2Al+1Ga-backed N dangling-bond trap near Si3N4 on polar-face Al0.25Ga0.75N, 0.8 Å into the Al0.25Ga0.75N from interface 2, the N face, (000-1), of Al0.25Ga0.75N against Si3N4, total charge 0, reaction: N• + H2 → N-H + H / RPBE (remark: one path at one site in one model; the released atom ends up bonded, not free; the H2 is bound to the site; not checked against measurements) / energy of the separated products relative to the separated reactants 0.11 eV
an N dangling bond (backed by two Si) near the interface of Si3N4 on the polar faces of GaN, 1.8 Å into the amorphous Si3N4 from interface 2, the N face, (000-1), of GaN against Si3N4, total charge 0, reaction: among the atoms of N• + H2, a step that breaks N-H and N-H and forms N-H / RPBE (remark: one path at one site in one model; not checked against measurements) / energy of the separated products relative to the separated reactants 0.16 eV
Ga dangling bond with two As and one O back-bond near the Al2O3/Ga-terminated GaAs(001) interface, 0.8 Å into the GaAs from interface 1, the upper cation-terminated (001) face of GaAs against Al2O3, total charge 0, reaction: Ga-H + HF → Ga-F + H2 / HISS (remark: one path at one site in one model; not checked against measurements) / energy of the separated products relative to the separated reactants -1.27 eV